Simulation summary

* W3MoN4 [Pm, No. 6]: PET-MAD-S 1.6 (machine-learned potential) (remark: without LO-TO splitting) maximum zone-center phonon frequency (no LO-TO splitting) 719 cm⁻¹